{"compound": "amorphous Ga-Zn oxide (Ga:Zn = 2:1)", "system": "Zn atom (bonded to 4 O; to 3 O without the defect; 3.99 Å from the defect) at an O vacancy with one H 4.1 Å away (charge -1; as H on metal; the missing O was bonded to 2 Ga and 1 Zn; the metals nearest to the vacant site are Zn at 1.3 Å, Ga at 1.4 Å, Ga at 2.5 Å, Ga at 3.3 Å and Ga at 3.7 Å)", "method": "r2SCAN meta-GGA", "remark": "such values missed their lab check; a learned potential made the glass; metals trap two of the electrons; includes a lasting rearrangement of the glass", "nuclear quadrupole coupling constant C_Q of ⁶⁷Zn [MHz]": 51.7, "η_Q": 0.21}
{"compound": "alpha-Ga2O3", "system": "silver at an interstitial site (Ag_i)", "method": "HSE06 hybrid DFT", "remark": "a lower state may be missing; this method missed its lab check on levels", "zero-phonon line (ZPL) for electron capture at q = +2 [eV]": 2.79, "E_rel (e⁻ capture at q = +2) [eV]": 1.21, "mean energy of the phonons coupled to electron capture by a center of charge +2 [meV]": 72, "lower bound on the Huang–Rhys factor S for electron capture in charge state +2": 16.9, "classical ΔE_b for nonradiative electron capture at charge +2 [eV]": 0.51, "PL peak position for radiative electron capture by the +2 charge state [eV]": 1.58}
{"compound": "wurtzite AlN", "system": "silicon-titanium pair (SiAl–TiAl), charge -1, spin 3/2, about C1 symmetry, nucleus: N with 4 Al at 1.85 to 1.91 Å, 3.51 Å from the atom with the most spin", "method": "HSE06 hybrid DFT", "PAW-sphere p spin population of the atom [electrons]": 0.034}
{"compound": "clean monoclinic ZrO2(001) surface", "system": "etch step SOCl2(g) → Cl (on 2 Zr) + SOCl (on 1 O and 2 Zr), with the surface's Zr-O parted (SOCl2 breaking its S-Cl bond), 1.07 nm² supercell", "method": "rev-vdW-DF2//r2SCAN+rVV10", "remark": "not checked against measurements; the surface is metastable, as it has a lower form", "adsorption energy of the reactant in the initial state, negative when bound [eV]": -1.15, "ΔE from the separated reactants to the product [eV]": -2.79}
{"compound": "RuF5* + B* → RuF4* + BF* on Ru(0001) predosed to 23.6 B per nm²", "system": "supercell area of 1.02 nm²", "method": "harmonic transition-state theory on RPBE//rev-vdW-DF2", "remark": "the surface itself rearranges; the layer rearranges into a higher form than its reference, and a lower one may exist; an adsorbed state may be short-lived; it may split as it lands; the layer has a lower arrangement that the search missed; the search may have missed a lower arrangement of the layer; only an estimate, as no saddle converged; may be too fast, as any rise to the separated fragments isn't counted", "log10 of the forward rate coefficient in s⁻¹ per surface site at 200 °C, for unit coverages of the reactants": 13.0, "log10 of the forward rate coefficient in s⁻¹ per surface site at 300 °C, for unit coverages of the reactants": 13.1, "log10 of the forward rate coefficient in s⁻¹ per surface site at 400 °C, for unit coverages of the reactants": 13.1}
{"compound": "a-InGaZnO4 with 6.9 surface OH sites per nm²", "system": "band of the Si-Cl stretch of Cl bonded to Si (mixed with the Si-Si stretch of Si bonded to three Cl and Si; the higher in wavenumber of 2 such; one mode per cell) at the reacting site after the step O-H* + O-Si(SiCl3)Cl2* → (O)2Si(SiCl3)Cl* + HCl (earlier: Si2Cl6 binds at O-H and loses Cl as HCl; SiCl3 = trichlorosilyl), 1.2 nm² surface cell", "method": "rev-vdW-DF2", "remark": "not checked against measurements; one small patch, and a learned potential made the glass; the product may have lower forms", "out-of-plane IR intensity per cell [km/mol]": 15}
{"compound": "amorphous indium zinc oxide with an atomic In:Zn ratio of 1:1", "system": "Zn atom (with a share of the trapped electrons; neighbours O at 1.98, 2.01 and 2.03 Å; nearest metal In at 2.61 Å; 2.52 Å from the defect) at interstitial H (charge -1; as a hydroxyl; nearest metals Zn at 2.3 Å, In at 2.5 Å, Zn at 2.5 Å, Zn at 2.7 Å and In at 3.0 Å)", "method": "HSE06 on r2SCAN geometries", "remark": "such values missed their lab check; a learned potential made the glass; it may ionize in a larger cell; metals trap two of the electrons, and in HSE06 such forms are almost never as stable as charge +1; includes a lasting rearrangement of the glass", "nuclear quadrupole coupling constant C_Q of ⁶⁷Zn [MHz]": 13.5, "η_Q": 0.69}
{"compound": "C54 TiSi2(001)/TiN(111) (Ti-terminated) coincidence interface with Co at a substitutional Si site", "system": "substituting on the most open Si site, one solute atom per 1.38 nm², matched at 7:19 surface cells, rotated by 4.2°, TiN strained by -3.1% and -3.6%, with a the shortest axis and c the longest", "method": "r2SCAN meta-GGA", "remark": "not checked against measurements; an idealized interface, with no sites tried inside the TiN; may depend strongly on the coverage; the host has moments that may be an artifact; the interface was relaxed in a higher electronic state", "segregation energy relative to a substitutional site in bulk TiSi2 (negative = favorable segregation) [eV]": -0.80}
{"compound": "the gas-phase abstraction MoO2F2 + SiCl3 → MoO2F + SiCl3F", "method": "transition-state theory with Eckart tunneling on PBE0-D3(BJ)//ωB97X-D3(BJ)", "remark": "not checked against measurements; overstated, as the saddle lies below the reactants", "log10 of the bimolecular rate constant in cm³/(molecule·s) at 100 °C (high-pressure limit)": -15.9, "log10 of the bimolecular rate constant in cm³/(molecule·s) at 200 °C (high-pressure limit)": -15.8, "log10 of the bimolecular rate constant in cm³/(molecule·s) at 300 °C (high-pressure limit)": -15.7, "log10 of the bimolecular rate constant in cm³/(molecule·s) at 400 °C (high-pressure limit)": -15.6}
{"compound": "hydroxylated (-111)-oriented monoclinic HfO2 surface with 2.3 × 10¹⁴ terminal and 2.3 × 10¹⁴ bridging OH per cm²", "system": "band of the antisymmetric C-H stretch of CH2 bonded to Al and C (mixed with the antisymmetric C-H stretch of CH3 bonded to C; one mode per cell) at the reacting site after the step O-H* + AlEt3 → O-AlEt2* + C2H6, 1.3 nm² surface cell", "method": "DFT (PBEsol)", "remark": "not checked against measurements; the product may have lower forms", "out-of-plane IR intensity per cell [km/mol]": 0.2}
{"compound": "O-doped Ag Σ5 (210)[001] symmetric tilt grain boundary (fcc)", "system": "Γ = 1/0.75 atoms/nm²", "method": "r2SCAN meta-GGA", "remark": "only its sign was checked against measurements", "solute-induced change in the work of separation per solute atom in the Rice-Wang model, lowest-energy site on either fracture surface (negative = embrittling) [eV]": -0.42, "change in ideal work of separation per area, solute in its most stable free-surface site on either side [J/m²]": -0.09}
{"compound": "gaseous ZnCl2(OMe2)", "system": "name: dichloro(dimethyl ether)zinc", "method": "G0W0@ωB97X-D3(BJ)//ωB97X-D3(BJ)", "remark": "not checked against measurements", "negative of the energy of occupied level 8 relative to vacuum, counted from the highest, degenerate levels grouped [eV]": 14.9, "negative of the energy of occupied level 9 relative to vacuum, counted from the highest, degenerate levels grouped [eV]": 15.5, "negative of the energy of occupied level 10 relative to vacuum, counted from the highest, degenerate levels grouped [eV]": 17.3, "negative of the energy of occupied level 11 relative to vacuum, counted from the highest, degenerate levels grouped [eV]": 17.3, "negative of the energy of occupied level 12 relative to vacuum, counted from the highest, degenerate levels grouped [eV]": 17.5, "negative of the energy of occupied level 13 relative to vacuum, counted from the highest, degenerate levels grouped [eV]": 17.7}
{"compound": "GaP (F-43m) with Zn replacing 3.12% of the Ga atoms (7.7×10²⁰ cm⁻³)", "system": "periodic dopants in the neutral charge state, lattice vectors of the r2SCAN-relaxed undoped host, spin-orbit effects omitted", "method": "TASK on r2SCAN geometries", "remark": "not checked against measurements", "doped-to-undoped band velocity ratio at the Fermi surface, corrected for supercell band folding": 0.99, "unfolded spectral weight at the Fermi level [%]": 94, "site-projected band weight on Zn (Fermi surface) [%]": 2.9, "host band weight on the substitution site before doping (at the Fermi surface) [%]": 0.8}
{"compound": "the reaction MoF5* → MoF4* + F* on Mo(110) precovered with 10.7 F per nm²", "system": "1.12 nm² cell", "method": "rev-vdW-DF2", "remark": "the layer has a lower arrangement that the search missed; the layer rearranges into a higher form than its reference, and a lower one may exist", "d(Mo–F) at the transition state for the bond being cleaved [Å]": 2.24, "imaginary frequency of the transition state (magnitude, rigid slab) [1/cm]": 20, "Q_ads^TS (Bader, net) [e]": -1.35, "ZPE correction to E_a,fwd [eV]": -0.01}
{"compound": "MoF6 adsorbed on the hydroxylated bixbyite In2O3 (111) surface (3.4 bridging OH nm⁻²)", "system": "non-dissociative adsorption, θ = 0.56 nm⁻²", "method": "ωB97M-V//r2SCAN+rVV10", "remark": "not checked against measurements; at best metastable, as a reacted form is lower in r2SCAN+rVV10; a bond of the surface opens", "adsorption energy, defined as E(adsorbate/surface) − E(surface) − E(free adsorbate) [eV]": -2.18}
{"compound": "threefold-coordinated In atom (two P neighbors, one O neighbor, one dangling bond) near the Al2O3/In-terminated InP(001) interface", "system": "0.5 Å into the InP from interface 1, the upper cation-terminated (001) face of InP against Al2O3, total charge 0, reaction: In• + H2 → In-H + H", "method": "HISS", "remark": "one path at one site in one model; not checked against measurements", "ΔE_rxn (separated reactants → separated products) [eV]": 1.67}
{"compound": "TiAl", "space_group": "No. 123", "system": "(110) cleavage, L1_0 phase, Al/Ti terminations, interlayer spacing of 1.41 Å at the cleavage plane", "method": "r2SCAN meta-GGA", "remark": "r2SCAN probably overstates the clean faces' magnetism", "largest local moment μ_max for a cleavage gap opened by 0.45 Å without relaxation [μ_B]": 0.59, "largest local moment μ_max for a cleavage gap opened by 0.6 Å without relaxation [μ_B]": 0.60, "largest local moment μ_max for a cleavage gap opened by 0.75 Å without relaxation [μ_B]": 0.60, "largest local moment μ_max for a cleavage gap opened by 0.8 Å without relaxation [μ_B]": 0.60, "largest local moment μ_max for a cleavage gap opened by 1.05 Å without relaxation [μ_B]": 0.60, "largest local moment μ_max for a cleavage gap opened by 1.4 Å without relaxation [μ_B]": 0.60}
{"compound": "otherwise uncovered (10-10) surface of GaN", "system": "reaction GaCl3(g) + NH2* → NH(GaCl2)* + HCl(g) (exchange with a surface group; the two bonds swap partners) at a surface Ga atom, next to an H-covered N atom, in-plane cell area 1.32 nm²", "method": "RPBE//r2SCAN+rVV10", "remark": "not checked against measurements; other bonds change too", "reaction energy after desorption of the gaseous product, relative to the separated reactants [eV]": 0.03}
{"compound": "wurtzite ZnO", "system": "nitrogen-sodium pair (NO–NaZn), charge -1, spin 1/2, about C3v symmetry, nucleus: Na with 3 O at 2.16 to 2.17 Å and 1 N at 2.30 Å, part of the defect, 2.3 Å from the atom with the most spin", "method": "PBEsol on HSE06 geometries", "remark": "the isotropic part lacks core polarization", "²³Na Fermi contact term [MHz]": 28.1, "anisotropic ²³Na hyperfine constant b (A∥ = a + 2b) [MHz]": 8.50}
{"compound": "atomic I adsorbed on Si-terminated NbSi2(10-12) precovered with 11.7 O per nm²", "system": "1.53 nm² cell", "method": "rev-vdW-DF2", "remark": "the surface itself rearranges; the layer rearranges into a higher form than its reference, and a lower one may exist; the layer has a lower arrangement that the search missed; may include a further rebuilding of the surface", "minimum adsorbate–surface I–Si distance [Å]": 2.69, "minimum adsorbate–surface I–Nb distance [Å]": 3.03}
{"compound": "gaseous [NbF5]2", "system": "name: niobium pentafluoride dimer", "method": "G0W0@ωB97X-D3(BJ)//ωB97X-D3(BJ)", "remark": "not checked against measurements", "negative of the energy of occupied level 7 relative to vacuum, counted from the highest, degenerate levels grouped [eV]": 17.7, "negative of the energy of occupied level 8 relative to vacuum, counted from the highest, degenerate levels grouped [eV]": 18.2, "negative of the energy of occupied level 9 relative to vacuum, counted from the highest, degenerate levels grouped [eV]": 18.3, "negative of the energy of occupied level 10 relative to vacuum, counted from the highest, degenerate levels grouped [eV]": 18.8, "negative of the energy of occupied level 11 relative to vacuum, counted from the highest, degenerate levels grouped [eV]": 19.3, "negative of the energy of occupied level 12 relative to vacuum, counted from the highest, degenerate levels grouped [eV]": 36.1}
{"compound": "pre-reactive complex of the abstraction MoCl4 + SiCl3 → MoCl3 + SiCl4 in the gas phase", "system": "multiplicity = 4", "method": "ωB97X-D3(BJ)", "distance between the Mo and Cl atoms whose bond is broken in the reaction [Å]": 2.24, "Mayer bond order for the molybdenum–chlorine bond that undergoes cleavage in the reaction": 1.08, "separation of the silicon and chlorine atoms between which the reaction forms a bond [Å]": 3.14, "Mayer bond order for the silicon–chlorine bond established in the course of the reaction": 0.06}
{"compound": "zinc-blende GaP", "space_group": "F-43m", "system": "Pt on Ga's site, net spin 1 μB at charge 0 and 0 μB at charge -1", "method": "HSE06 hybrid DFT", "remark": "the spin is unsure; a lower electronic state was found; such energies were too low in their lab check", "E_em for electron capture at q = 0 (vertical, if radiative) [eV]": 1.17, "vertical absorption energy for exciting an electron from the defect at charge -1 to the conduction band [eV]": 1.58, "vertical optical emission energy, defect to valence band, charge -1 before capture [eV]": 0.68, "vertical valence-band-to-defect transition energy, initial charge 0 [eV]": 1.09}
{"compound": "amorphous In-Ga-Zn oxide (In:Ga:Zn = 1:2:1)", "system": "O atom (bonded to 3 Ga; 2.05 Å from the defect) at an O vacancy (charge 0; the missing O was bonded to 1 In and 3 Ga; nearest metals Ga at 1.4 Å, In at 2.0 Å, Ga at 2.3 Å, Ga at 2.6 Å and Ga at 3.5 Å)", "method": "LAK on r2SCAN geometries", "remark": "such values missed their lab check; a learned potential made the glass", "¹⁷O C_Q [MHz]": 5.43}